Simulation summary

We ran harmonic transition-state theory on rev-vdW-DF2 on the reaction Zr(N(CH3)2)2(Cp)* → Zr(N(CH3)2)(Cp)* + N(CH3)2* on Al-terminated D023-ZrAl3(110) (remark: this method missed its lab check on barriers) and found that its log10 of the forward rate constant in s⁻¹ (200 °C) is 5.6, its log10 of the forward rate constant in s⁻¹ (300 °C) is 7.0, its log10 of the forward rate constant in s⁻¹ (400 °C) is 8.1 and its log10 of the backward rate constant in s⁻¹ (300 °C, per site at unit coverages) is -0.8. We ran harmonic transition-state theory on rev-vdW-DF2 on the reaction SiH2N(C(CH3)(NCH3))(CH3)* → SiHN(C(CH3)(NCH3))(CH3)* + H* on Co/Si-terminated CoSi2(110) (remark: this method missed its lab check on barriers) and found that its log10 of the forward rate constant in s⁻¹ (200 °C) is 12.2, its log10 of the forward rate constant in s⁻¹ (300 °C) is 12.4, its log10 of the forward rate constant in s⁻¹ (400 °C) is 12.6 and its log10 of the backward rate constant in s⁻¹ (300 °C, per site at unit coverages) is 12.7.